First-principles data

2×1-reconstructed clean Ge(001), reaction GeH3C4H9(g) → GeH2C4H9* + H* (dissociative adsorption) at neighbouring atoms of two dimers in one row (bare Ge and bare Ge), 2.56 nm² surface cell
functional: r2SCAN+rVV10
R(Ge-Ge) in the transition-state geometry, new bond: 2.97 Å
d(H–Ge) at the TS (bond formed): 1.76 Å
d(Ge–H) at the TS (bond cleaved): 1.82 Å
lower limit of the transition-state imaginary frequency: 292 cm⁻¹